First-principles data

tetragonal SnGe<sub>2</sub>C<sub>4</sub>Si (I-42m, #121) by GFN1-xTB (tight binding) → ΔE vs. I-4 order -9.585 meV/atom
orthorhombic CuHg<sub>2</sub>GaSe<sub>4</sub> (Ama2, #40) by PBEsol+U (remark: doubtful: it includes the strain energy of another functional's geometry) → ΔE vs. I-4 order 8.867 meV/atom